Calculated properties

cubic boron nitride, nearest-neighbor C_N–V_N pair, charge 0, Cs symmetry | PBEsol at r2SCAN's lattice | mean C–B distance (defect C to 3 B neighbours): 1.541 angstrom